Simulation summary

r2SCAN+rVV10 gives the band of the torsion of OH bonded to Si (one mode per cell) at the reacting site after the step O-HfCl3* + NH3 → O-HfCl2(NH2)* + HCl (earlier: HfCl4 binds at O-H and loses Cl as HCl) on hydroxylated (101) face of α-cristobalite SiO2 with 4.9 OH nm⁻² present as single silanols (1.6 nm² supercell) (remark: such values missed their lab check in r2SCAN+rVV10; the product may have lower forms) a harmonic frequency ω of 889 cm^-1 and a harmonic vibrational frequency upon H-to-D isotopic substitution of 645 cm^-1.

r²SCAN predicts that hcp Ru (11-24)[1-100] symmetric tilt grain boundary containing Mo (one Ru atom replaced by solute per 0.65 nm² of GB, 1.2 Å from the boundary plane) (remark: this method missed its lab check) has an energy change on moving the solute from a substitutional site in bulk Ru to the segregation site of -0.10 eV.